[LAK on r2SCAN geometries] amorphous InGaZnO4, In atom (bonded to 5 O and 1 H; to 6 O without the defect; 2.35 Å from the defect) at an O vacancy holding one H (charge -1; as H on metal; the missing O was bonded to 3 In and 1 Ga; nearest metals Ga at 1.5 Å, Zn at 1.9 Å, Ga at 2.2 Å, Zn at 3.2 Å and Ga at 3.3 Å) (remark: such values missed their lab check, which had only other elements; a learned potential made the glass; metals trap two of the electrons, and in HSE06 such forms are almost never as stable as charge +1): ¹¹⁵In quadrupolar coupling constant C_Q = -183 MHz
[HSE06 on r2SCAN geometries] a-In–Ga–Zn–O with cation ratio In:Ga:Zn = 4:2:3, In atom (bonded to 6 O; 3.69 Å from the defect) at an O vacancy (charge 0; the missing O was bonded to 2 In and 1 Ga; nearest metals Ga at 1.4 Å, In at 1.8 Å, In at 2.3 Å, Zn at 2.7 Å and Zn at 3.4 Å) (remark: such values missed their lab check, which had only other elements; a learned potential made the glass): ¹¹⁵In quadrupolar coupling constant C_Q = -143 MHz
[HSE06 on r2SCAN geometries] amorphous In-Ga-Zn oxide (In:Ga:Zn = 3:1:2), In atom (bonded to 6 O at 2.07 to 2.52 Å), defect-free, quenched sample 4 (remark: such values missed their lab check, which had only other elements; a learned potential made the glass): ¹¹⁵In quadrupolar coupling constant C_Q = -259 MHz
[HSE06 on r2SCAN geometries] a-In–Ga–Zn–O with cation ratio In:Ga:Zn = 1:1:2, In atom (neighbours O at 2.17, 2.24, 2.27, 2.31 and 2.37 Å; H at 1.76 Å; nearest metal In at 3.33 Å; 1.76 Å from the defect) at an O vacancy holding two H (charge 0; as two H on metals; the missing O was bonded to 2 In and 2 Zn; nearest metals Zn at 1.8 Å, In at 2.2 Å, In at 2.4 Å, Zn at 3.0 Å and Ga at 3.4 Å) (remark: such values missed their lab check, which had only other elements; a learned potential made the glass): ¹¹⁵In quadrupolar coupling constant C_Q = -362 MHz, quadrupolar asymmetry parameter η_Q = 0.38
[HSE06 on r2SCAN geometries] a-In–Ga–Zn–O with cation ratio In:Ga:Zn = 10:1:1, In atom (bonded to 5 O at 2.10 to 2.18 Å) (the highest in coupling of 3 such), defect-free, quenched sample 2 (remark: such values missed their lab check, which had only other elements; a learned potential made the glass): ¹¹⁵In quadrupolar coupling constant C_Q = 193 MHz
[HSE06 on r2SCAN geometries] amorphous In2O3, In atom (bonded to 6 O at 2.03 to 2.39 Å), defect-free, quenched sample 3 (remark: such values missed their lab check, which had only other elements; a learned potential made the glass): ¹¹⁵In quadrupolar coupling constant C_Q = -331 MHz
[r2SCAN] amorphous In-Ga-Zn oxide (In:Ga:Zn = 1:2:1), In atom (bonded to 7 O at 2.08 to 2.60 Å), defect-free, quenched sample 2 (remark: such values missed their lab check, which had only other elements; a learned potential made the glass): ¹¹⁵In quadrupolar coupling constant C_Q = 175 MHz, quadrupolar asymmetry parameter η_Q = 0.56
[LAK on r2SCAN geometries] non-crystalline In-Ga oxide of metal composition In:Ga = 3:1, In atom (bonded to 6 O; to 5 O without the defect; 3.88 Å from the defect) at interstitial H (charge +1; as a hydroxyl; nearest metals In at 2.6 Å, In at 2.7 Å, In at 2.8 Å, In at 2.9 Å and In at 3.0 Å) (remark: such values missed their lab check, which had only other elements; a learned potential made the glass; includes a lasting rearrangement of the glass): ¹¹⁵In quadrupolar coupling constant C_Q = 286 MHz
[HSE06 on r2SCAN geometries] non-crystalline In-Zn oxide of metal composition In:Zn = 2:1, In atom (bonded to 4 O and 1 H; to 5 O without the defect; 1.88 Å from the defect) at an O vacancy holding two H (charge 0; as two H on metals; the missing O was bonded to 2 In and 2 Zn; nearest metals In at 2.1 Å, Zn at 2.2 Å, Zn at 2.3 Å, In at 2.3 Å and Zn at 3.3 Å) (remark: such values missed their lab check, which had only other elements; a learned potential made the glass): ¹¹⁵In quadrupolar coupling constant C_Q = 274 MHz
[r2SCAN] non-crystalline In-Ga oxide of metal composition In:Ga = 2:1, In atom (bonded to 5 O; to 6 O without the defect; 2.46 Å from the defect) at an O vacancy (charge +2; the missing O was bonded to 2 In and 1 Ga; nearest metals Ga at 1.8 Å, In at 2.5 Å, In at 2.6 Å, In at 2.9 Å and In at 3.4 Å) (remark: such values missed their lab check, which had only other elements; a learned potential made the glass; includes a lasting rearrangement of the glass; the sign means little, as η is near 1): ¹¹⁵In quadrupolar coupling constant C_Q = -259 MHz, quadrupolar asymmetry parameter η_Q = 0.97
[HSE06 on r2SCAN geometries] a-In–Ga–Zn–O with cation ratio In:Ga:Zn = 2:2:1, In atom (bonded to 6 O; 2.75 Å from the defect) at interstitial H (charge +1; as a hydroxyl; nearest metals In at 2.5 Å, In at 2.7 Å, In at 2.7 Å, In at 2.7 Å and Zn at 2.7 Å) (remark: such values missed their lab check, which had only other elements; a learned potential made the glass; includes a lasting rearrangement of the glass): ¹¹⁵In quadrupolar coupling constant C_Q = -236 MHz
[r2SCAN] a-In–Ga–Zn–O with cation ratio In:Ga:Zn = 2:1:1, In atom (bonded to 5 O and 1 H; to 5 O without the defect; 2.13 Å from the defect) at interstitial H (charge -1; as H on metal; nearest metals In at 1.7 Å, In at 2.1 Å, Zn at 2.5 Å, In at 3.2 Å and In at 3.4 Å) (remark: such values missed their lab check, which had only other elements; a learned potential made the glass; usually not the lowest form at this charge; includes a lasting rearrangement of the glass): ¹¹⁵In quadrupolar coupling constant C_Q = 299 MHz, quadrupolar asymmetry parameter η_Q = 0.72
[r2SCAN] amorphous In-Ga-Zn oxide (In:Ga:Zn = 4:1:1), In atom (bonded to 5 O; 3.75 Å from the defect) at interstitial H (charge -1; as H on metal; nearest metals In at 1.9 Å, In at 2.0 Å, Ga at 2.8 Å, In at 3.0 Å and In at 3.1 Å) (remark: such values missed their lab check, which had only other elements; a learned potential made the glass; usually not the lowest form at this charge): ¹¹⁵In quadrupolar coupling constant C_Q = 287 MHz, quadrupolar asymmetry parameter η_Q = 0.79
[r2SCAN with semicore states] amorphous In-Zn oxide (In:Zn = 5:1), In atom (bonded to 6 O at 2.10 to 2.30 Å), defect-free, quenched sample 1 (remark: such values missed their lab check, which had only other elements; a learned potential made the glass): ¹¹⁵In quadrupolar coupling constant C_Q = -193 MHz
[LAK on r2SCAN geometries] a-In–Ga–Zn–O with cation ratio In:Ga:Zn = 5:1:3, In atom (bonded to 6 O at 2.11 to 2.32 Å), defect-free, quenched sample 2 (remark: such values missed their lab check, which had only other elements; a learned potential made the glass): ¹¹⁵In quadrupolar coupling constant C_Q = 190 MHz
[r2SCAN] a-In–Ga–Zn–O with cation ratio In:Ga:Zn = 3:1:1, In atom (bonded to 6 O at 2.13 to 2.39 Å), defect-free, quenched sample 1 (remark: such values missed their lab check, which had only other elements; a learned potential made the glass): ¹¹⁵In quadrupolar coupling constant C_Q = 158 MHz, quadrupolar asymmetry parameter η_Q = 0.72
[r2SCAN] a-In–Ga–Zn–O with cation ratio In:Ga:Zn = 1:4:1, In atom (bonded to 5 O; 2.70 Å from the defect) at interstitial H (charge -1; as H on metal; nearest metals Ga at 1.6 Å, Ga at 2.5 Å, In at 2.7 Å, Ga at 2.9 Å and Ga at 3.4 Å) (remark: such values missed their lab check, which had only other elements; a learned potential made the glass; usually not the lowest form at this charge; the sign means little, as η is near 1): ¹¹⁵In quadrupolar coupling constant C_Q = -277 MHz, quadrupolar asymmetry parameter η_Q = 0.91
[LAK on r2SCAN geometries] a-In–Ga–Zn–O with cation ratio In:Ga:Zn = 1:1:4, In atom (bonded to 6 O at 2.15 to 2.32 Å), defect-free, quenched sample 1 (remark: such values missed their lab check, which had only other elements; a learned potential made the glass): ¹¹⁵In quadrupolar coupling constant C_Q = 142 MHz
[LAK on r2SCAN geometries] a-In–Ga–Zn–O with cation ratio In:Ga:Zn = 5:1:6, In atom (neighbours O at 2.09, 2.10, 2.15, 2.17 and 2.27 Å; H at 2.13 Å; nearest metal Ga at 3.02 Å; 2.13 Å from the defect) at interstitial H (charge -1; as H on metal; nearest metals In at 2.1 Å, In at 2.2 Å, In at 2.2 Å, In at 2.9 Å and Zn at 2.9 Å) (remark: such values missed their lab check, which had only other elements; a learned potential made the glass; usually not the lowest form at this charge): ¹¹⁵In quadrupolar coupling constant C_Q = -190 MHz, quadrupolar asymmetry parameter η_Q = 0.57
[HSE06 on r2SCAN geometries] a-In–Ga–Zn–O with cation ratio In:Ga:Zn = 2:1:3, In atom (bonded to 5 O at 2.05 to 2.22 Å), defect-free, quenched sample 2 (remark: such values missed their lab check, which had only other elements; a learned potential made the glass): ¹¹⁵In quadrupolar coupling constant C_Q = -327 MHz
[HSE06 on r2SCAN geometries] non-crystalline In-Ga oxide of metal composition In:Ga = 1:1, In atom (bonded to 6 O; 2.07 Å from the defect) at an O vacancy (charge +2; the missing O was bonded to 4 In; nearest metals In at 2.1 Å, In at 2.2 Å, In at 2.5 Å, In at 2.7 Å and Ga at 3.7 Å) (remark: such values missed their lab check, which had only other elements; a learned potential made the glass): ¹¹⁵In quadrupolar coupling constant C_Q = 111 MHz
[r2SCAN] amorphous In-Zn oxide (In:Zn = 1:2), In atom (bonded to 5 O; 3.75 Å from the defect) at interstitial H (charge -1; as a hydroxyl; nearest metals Zn at 2.3 Å, Zn at 2.6 Å, Zn at 2.6 Å, Zn at 2.6 Å and Zn at 2.7 Å) (remark: such values missed their lab check, which had only other elements; a learned potential made the glass; it may ionize in a larger cell; metals trap two of the electrons, and in HSE06 such forms are almost never as stable as charge +1): ¹¹⁵In quadrupolar coupling constant C_Q = -214 MHz, quadrupolar asymmetry parameter η_Q = 0.89